compound & system & theory & remark & transition-state Bader charge q of the reacting germanium atom [e] & transition-state Bader charge q of the reacting oxygen atom [e] & transition-state Bader charge q of the reacting fluorine atom [e] & transition-state Bader charge q of the reacting hydrogen atom [e] \\
\hline
bare rutile GeO2(110) & etch step *GeF + HF(g) → *GeF-F + H (on 1 O) (HF splitting its H-F bond; once the site has reacted with 1 HF), 1.07 nm² cell & r²SCAN+rVV10 & other bonds change too; sensitive to the slab's thickness; charges from the smooth valence density & 2.56 & -1.24 & -0.78 & 0.74 \\